First-principles data

According to r2SCAN, N_O in amorphous In-Ga-Zn-O (In:Ga:Zn = 3:2:1) (charge -1, as a nitride ion, with N bonded to Ga at 1.84 Å, Zn at 1.86 Å, In at 2.16 Å, In at 2.33 Å) (remark: a learned potential made the glass) has a wavenumber of the highest harmonic normal mode of the defect in a frozen host of 792 1/cm and a Bader charge of that N of -1.54 e.
According to transition-state theory on ωB97M-V//r²SCAN+rVV10, (cyclopentadienyl)tris(dimethylamido)hafnium adsorbed on a full inhibitor layer of acetic acid (bound by AcOH + NH2* → C2H3O2* + NH3; 4.3 per nm²) on a-Si3N4 with 4.3 NH2/nm² and 4.3 NH/nm² (surface cell area 1.16 nm², p = 10 Pa) (remark: not checked against measurements; one patch of a glass that a learned potential made; the slab has a lower form; with estimated vibrations) has a log10 of the equilibrium fractional coverage by the intact molecule at 250 °C, ignoring reactions of -6.5.